DFT results

InPd3Sc4 in Im-3m / r²SCAN / D_calc: 6.71 g/cm^3 / energy relative to competing phases: 68 meV per atom / cohesive energy (E_coh): 4.61 eV/atom / density of states at the Fermi level: 0.59 per eV per atom
VCa5O6 in C2/m / r2SCAN+rVV10 / formation energy: -3.1 eV/atom
Ta2ZrC2(011) slab in Immm / r²SCAN / surface formation energy: 2.7 J/m2
CdAg2SiTe4(110) slab in I-4 / RPBE (remark: relaxed again to a volume 13% larger than its try's) / DFT (RPBE) adsorption energy for H*: 0.44 eV
Ge2Sb2S5 in P-3m1 / r2SCAN+rVV10 / G: 28 GPa / elastic modulus (E): 69 GPa
Cd24Hg7MgSe32 in P-43m / r2SCAN+rVV10 / formation energy: -0.6 eV/atom
In5ZnZr6 in Cmmm / r²SCAN / B0: 101 GPa
NaZr2P3O12 in R-3c / r2SCAN+rVV10 / D_calc: 3.20 g/cm^3 / energy relative to competing phases: -36 meV per atom / cohesive energy (E_coh): 6.19 eV/atom [experiment: density 3.2 g/cm³ (ceramic, X-ray density, XRD Rietveld refinement)]
Sn5AuSe4 in I4/m / r2SCAN+rVV10 / net magnetization: 0.0 Bohr magnetons per atom
Lu4Sr3O9 in R3 / r²SCAN / D_calc: 7.43 g/cm^3 / energy relative to competing phases: 69 meV per atom / cohesive energy (E_coh): 6.46 eV/atom
Zr4CoCu in P4/mcc, compare: mixture / RPBE / Eg (RPBE): 0.00 eV
NbTaC2 in R-3m / r²SCAN / formation energy: -0.7 eV/atom
Cd3Li2O4(10-17) slab in R-3m, slab: large / the study of adsorption in HSE06 (starting from r2SCAN's structures) (remark: at this coverage) / adsorption energy E_ads of H at the HSE06 level: -0.37 eV
Fe9Co7 in Pm-3m / r2SCAN+rVV10 / theoretical E_gap: 0.0 eV
Mn13Al4Sb2Si2O28 in C2/m / r2SCAN+U / formation energy: -2.4 eV/atom
IrSb2C3O3F13 in P-1 / r2SCAN+rVV10 / theoretical E_gap: 3.6 eV